{"formula": "diffusion of the pair of substitutional C and a vacancy on N sites along the (10-12) twin boundary in WC-type TaN", "xc": "DFT (PBEsol)", "remark": "not checked against measurements", "energy of the defect at the boundary minus that of the same defect in bulk TaN [eV]": -1.58}